Computed values

According to vdW-DF2, Gd substituting for Ti (6-fold site) in TiO [P-62m] (1 in 18) has a DOS near EF (about ±0.4 eV) of 0.166 states/eV per atom, a spin polarisation near the Fermi level of -2.10 %, a total magnetic moment per cell of 6.905 Bohr magnetons and a largest local spin magnetic moment μ_spin of 6.698 Bohr magnetons.
At the HSEsol level, a neutral missing N atom in cubic Ca₆Mg₂N [Fm3̄m, #225] (36-atom cell) shows a DOS near EF (about ±0.4 eV) of 0.665 states/eV per atom.
At the DFT-HSE06 level, orthorhombic ordered Zr₃Mo₁.₅W₀.₅ [Amm2, #38] shows a DOS near EF (about ±0.4 eV) of 1.073 states/eV per atom.
According to SevenNet-0 (machine-learned potential), F substituting for O (site 1 of 3) in CaSeO4 [Cmce] (1 in 16) has a substitutional energy of -1.03 eV.
According to DFT-r2SCAN, the tetragonal MgCo₅Ga₄(101) surface [P4/mmm, #123] (11.2 Å film) (remark: doubtful) has a vacuum work function of 4.02 eV.
According to r2SCAN+D3(BJ), Br at the S position in trigonal Hf₂TiSSe₅ [P3m1, #156] (1 in 4) has a substitutional energy of 0.49 eV.
According to DFT-HSE06, hexagonal HfPdSi [P6̄2m, #189] (remark: doubtful: it includes the strain energy of another functional's geometry) has an E_f of -1.03 eV/atom.
According to DFT-r2SCAN, As at the O position in orthorhombic RbLiO [Pnma, #62] (1 in 8) has a total magnetic moment per cell of 1 Bohr magnetons and a largest local spin magnetic moment μ_spin of 0.442 Bohr magnetons.
At the DFT-r2SCAN level, the orthorhombic Y₂FeNiGe₄(010) surface [Amm2, #38] (4.1 Å film) (remark: doubtful: the cells may differ in a second way, such as a distortion that only some of them made, so their differences needn't come from the stated change) shows a vacuum work function of 3.68 eV.
According to EAM (force field), orthorhombic W₅MoAlNi [Pmm2, #25] has an arithmetic mean of the Voigt and Reuss shear moduli of 114.0 GPa, a polycrystalline Young's modulus (Hill) of 300.2 GPa, a highest Γ-point phonon frequency of the simulation cell of 326.1 cm⁻¹, a ΔH_mix relative to W₅MoAl₂ (P4̄m2) and W₅MoNi₂ (P4̄m2) of 7.023 meV/atom, a polycrystalline Poisson's ratio ν (Hill average) of 0.317 and a longitudinal wave velocity of the polycrystalline aggregate of 5.477 km s⁻¹.
At the HSE12s+SOC level, the (010) surface of YTaN2 [Pnma] (6.4 Å film) shows a calculated Eg of 0.00 eV.
At the r2SCAN+D3(BJ) level, Bi substituting for Se in MgAgSe2O6 [C2/m] (1 in 6) shows a substitutional energy of 0.95 eV.